DFT results

[HSE06+D3] Mg4As2Te (I-4m2): heat of formation = -0.74 eV/atom
[r2SCAN+rVV10, against HSE06's band edges] Se2 Si1 (#122), arsenic replacing selenium: donor level below the CBM = 3.01 eV, acceptor transition level of the dopant relative to the valence-band maximum = 1.56 eV, depth ΔE of the deepest defect level from the closer of E_c and E_v = 1.56 eV
[HSE06] Be3 Ge1 N5 P1 (#33): calculated min. direct gap = 6.38 eV, calculated band gap with SOC = 6.33 eV
[r2SCAN] Al9 Co2 La1 (#191), elements: metals (remark: another defect is cheaper): energy cost of the most favourable interchange of two atoms of different species = 3.41 eV
[r2SCAN] Ta4Os4Ir4Zn3Al (P-43m): volume = 14.8 Å³/atom
[r2SCAN+rVV10] Bi1 Pd2 (#194): volume = 18.4 Å³/atom
[r2SCAN] Ir2 Pt2 Rh1 Ru1 (#10): volumetric mass density = 18.85 g/cm³, energy relative to the most stable decomposition products = 34 meV/atom, cohesive energy (E_coh) = 6.24 eV/atom, electronic DOS g(E_F) = 1.07 per eV per atom
[r2SCAN] ZnGa2SnN4 (Cmc21): modulus of rigidity = 90 GPa, Young's modulus = 230 GPa
[HSE06] Al1 As1 Ge2 O16 Ti4 (#51): calculated bandgap energy = 2.79 eV
[the study of a defect (r2SCAN, against HSE06's band edges)] Al6 Mg4 O12 S1 (#217), sulfur-site vacancy: formation energy of the defect with the Fermi level at mid-gap, under growth conditions that favour it = 1.48 eV
[r2SCAN] Ba1 O8 Sr2 V2 (#166): incompressibility = 87 GPa
[r2SCAN] BiAlWO6 (Pna21): incompressibility = 136 GPa